Simulation summary

At the HSE06 ΔSCF on r2SCAN geometries level, a Ga atom (with a share of the trapped electrons; neighbours O at 1.86, 1.92 and 1.99 Å; nearest metal In at 2.73 Å; 1.74 Å from the defect) at an O vacancy holding one H (charge -1; as H on metal; the missing O was bonded to 2 In and 1 Ga; nearest metals Ga at 1.7 Å, In at 1.8 Å, In at 2.2 Å, Ga at 3.3 Å and Zn at 3.5 Å) in amorphous phase of InGaZnO₄ (3 K/ps quench) (remark: not checked against measurements; a learned potential made the glass; it may ionize in a larger cell; metals trap two of the electrons, and in HSE06 such forms are almost never as stable as charge +1; without the cell's charged background, about 0.2 eV higher per unit of positive charge) shows a Ga 2p core-level binding energy shift relative to the Ga average in the defect-free film of -0.84 eV.
According to HSE06 ΔSCF on r2SCAN geometries, a Ga atom (neighbours O at 1.93, 1.95, 1.98 and 2.02 Å; H at 1.56 Å; nearest metal Ga at 3.01 Å; 1.56 Å from the defect) at interstitial H (charge -1; as H on metal; nearest metals Ga at 1.6 Å, Zn at 2.5 Å, Ga at 2.7 Å, In at 2.9 Å and In at 3.3 Å) in amorphous InGaZnO_x (In/Ga/Zn molar ratio 1/4/1) (remark: not checked against measurements; a learned potential made the glass; usually not the lowest form at this charge; without the cell's charged background, about 0.2 eV higher per unit of positive charge) has a Ga 2p core-level binding energy shift relative to the Ga average in the defect-free film of -0.37 eV.
At the r2SCAN ΔSCF level, a Ga atom (neighbours O at 1.82, 1.83 and 1.83 Å; H at 1.69 Å; nearest metal Zn at 2.98 Å; 1.69 Å from the defect) at an O vacancy holding two H (charge +2; as one H on metal and a hydroxyl; the missing O was bonded to 2 In, 1 Ga and 1 Zn; nearest metals Ga at 1.7 Å, In at 2.2 Å, Zn at 2.6 Å, In at 2.7 Å and Ga at 3.7 Å) in amorphous InGaZnO_x (In/Ga/Zn molar ratio 1/3/2) (remark: not checked against measurements; a learned potential made the glass; without the cell's charged background, about 0.2 eV higher per unit of positive charge) shows a Ga 2p core-level binding energy shift relative to the Ga average in the defect-free film of -0.08 eV.
At the r2SCAN ΔSCF level, a Ga atom (neighbours O at 1.86, 1.92, 1.93 and 2.07 Å; H at 1.62 Å; nearest metal Ga at 2.95 Å; 1.62 Å from the defect) at an O vacancy holding one H (charge +1; as H on metal; the missing O was bonded to 3 Ga; nearest metals Ga at 1.7 Å, Ga at 2.0 Å, Ga at 2.0 Å, Ga at 2.9 Å and Ga at 3.1 Å) in glassy Ga₂O₃ (remark: not checked against measurements; a learned potential made the glass; without the cell's charged background, about 0.2 eV higher per unit of positive charge) shows a Ga 2p core-level binding energy shift relative to the Ga average in the defect-free film of 0.18 eV.
According to r2SCAN ΔSCF, a Ga atom (with a share of the trapped electrons; neighbours O at 1.88, 1.92 and 1.96 Å; nearest metal In at 2.78 Å; 1.61 Å from the defect) at an O vacancy (charge 0; the missing O was bonded to 2 In and 1 Ga; nearest metals Ga at 1.6 Å, In at 2.0 Å, In at 2.6 Å, In at 2.9 Å and In at 3.7 Å) in amorphous indium-gallium oxide (3:1 In:Ga) (remark: not checked against measurements; a learned potential made the glass) has a Ga 2p core-level binding energy shift relative to the Ga average in the defect-free film of -0.49 eV.
At the HSE06 ΔSCF on r2SCAN geometries level, the nearest metal to an H on metal at an O vacancy holding one H (charge +1) in amorphous indium-gallium oxide (1:5 In:Ga) (remark: not checked against measurements; a learned potential made the glass; without the cell's charged background, about 0.2 eV higher per unit of positive charge; some sites include a lasting rearrangement of the glass) shows a Ga 2p ⟨ΔEb⟩ over 6 Ga sites (zero at the mean Ga binding energy of the film without defects) of 0.15 eV, a minimum Ga 2p core-level binding-energy shift over 6 Ga sites (relative to the Ga mean in the defect-free film) of -0.33 eV, a XPS binding-energy shift of Ga 2p from the gallium average in the defect-free film (highest value among 6 sites where the probed atom is Ga) of 0.52 eV, a relative Ga 2p binding energy (Ga mean in the defect-free film set to zero), mean across the 3 sites with 3 O + 1 H coordination of 0.08 eV and a relative Ga 2p binding energy (Ga mean in the defect-free film set to zero), mean across the 3 sites with 4 O + 1 H coordination of 0.21 eV.
According to PBEsol ΔSCF on r2SCAN geometries, Sb on N's site in wurtzite GaN (space group P63mc) (charge 0, atom: Ga with 3 N at 1.94 Å and 1 Sb at 2.37 Å, 2.4 Å from the defect) (remark: such values missed their lab check, which had only other elements) has a ΔBE(Ga 2p) vs. defect-free bulk of -0.14 eV.
At the PBEsol ΔSCF on HSE06 geometries level, a Ga atom (bonded to 3 O at 1.79 to 1.85 Å and 1 F at 1.90 Å; bonded to the added F; 2.7 Å into the amorphous InGaZnO4 from the interface) at an O vacancy with added F (charge +1; 1.3 Å into the amorphous InGaZnO4 from the interface) in a stack of amorphous InGaZnO₄ capped with amorphous SiO₂ (remark: atoms' shifts narrowly missed their lab check; one small model of the interface; includes a wider rearrangement of the stack) shows a Ga 2p XPS peak shift toward higher binding energy from the average position inside the amorphous InGaZnO₄ before the defect is introduced of 0.48 eV, an initial-state component of the Ga 2p binding-energy shift, referenced to the average peak position inside the pristine a-InGaZnO₄ of 0.34 eV and a Ga 2p binding energy shift arising from final-state effects, relative to the average line inside the amorphous InGaZnO₄ in the absence of the defect of 0.14 eV.